We ran r2SCAN on Rb2ZrO2S (space group Cmcm) and found that its density is 3.88 g/cm³, its energy above competing phases is 46 meV/atom and its cohesive energy is 5.07 eV/atom. When ZrPtSi (space group F-43m) is calculated with r2SCAN, the density is 9.17 g/cm³, the energy above competing phases is 94 meV/atom and the cohesive energy is 6.49 eV/atom.